DFT results

Q: What does PBEsol give for Sr2PbAl3Ge3H3 in R3 (remark: doubtful: the cell and its end members may not have kept one structure)?
A: The energy of mixing from SrAlGeH and PbAlGeH in the P3m1 structure is 5.265 meV/atom.